Simulation summary

A C atom (in C6H16HfN2; bonded to 2 H, N and C; one of 2 alike) of the adsorbed product of the step O-H* + O-Hf(NEtMe)3* → (O)2Hf(NEtMe)2* + HNEtMe (earlier: Hf(NEtMe)4 binds at O-H and loses NEtMe as HNEtMe) on Ta2O5 (amorphous, 4.7 surface OH per nm²) (adsorbate coverage of 0.79 per nm²) was studied in r²SCAN ΔSCF on r²SCAN+rVV10 geometries (remark: not checked against measurements; one small patch, and a learned potential made the glass; the surface is metastable, as it has a lower form; the product may have lower forms), where its C 1s chemical shift referenced to the carbon atom bonded to 2 H, N and C in the free tetrakis(ethylmethylamido)hafnium molecule equals -0.45 eV, its initial-state contribution to the C 1s core-level shift relative to C bonded to 2 H, N and C in gaseous Hf(NEtMe)4 equals 0.22 eV and its screening contribution to the C 1s binding-energy shift relative to gas-phase tetrakis(ethylmethylamido)hafnium (C bonded to 2 H, N and C) equals -0.67 eV.
Within r²SCAN+rVV10//rev-vdW-DF2, Ni(Me-amd)2 adsorbed on Al/Ni-terminated NiAl(110) precovered with 11.0 H per nm² (1.64 nm² cell, Me-amd: N,N'-dimethylacetamidinate) (remark: the same calculation in rev-vdW-DF2 missed its lab check on clean surfaces) is found to have a chemisorption or physisorption energy (negative if bound) of -3.42 eV and an adsorption energy difference from the bare surface (positive if weaker) of 0.03 eV.